DFT results

formula, space group, case, theory, result
Mo₂GeSi₃, C2, on the lattice of Ti2GeSi3, LDA, density of states N(E) averaged over approximately EF ± 0.2 eV 0.147 states/eV per atom
Mg2PtPd, P4/mmm, -, LDA, density of states N(E) averaged over approximately EF ± 0.2 eV 0.229 states/eV per atom; average vF 10.57 10⁵ m/s